DFT results

1. ordered MoS<sub>1.5</sub>Se<sub>0.5</sub> (Cm, #8), 2D sheet, 1 ML: HSE06@PBE theoretical minimum direct band gap 2.235 eV
2. ordered PbZr<sub>0.5</sub>Ti<sub>0.5</sub>O<sub>3</sub> (Amm2, #38), (010)-oriented surface, 16.0 Å thin film: DFT (PBEsol) theoretical minimum direct band gap 2.403 eV